crystal, functional, work of separation per unit area [J/m²], shortest nearest-neighbor distance across the interface [angstrom], interface dipole potential [eV]
AgCl(100) covered by BaSb2O6(10-12), r²SCAN+rVV10, 0.738, 2.23, 0.842